First-principles data

Zr3Ru3Ir3Al2In (space group Imm2) by optB86b-vdW (remark: doubtful: it includes the strain energy of another functional's geometry) => energy of mixing from ZrRuIrAl and ZrRuIrIn in the F-43m structure 3.593 meV/atom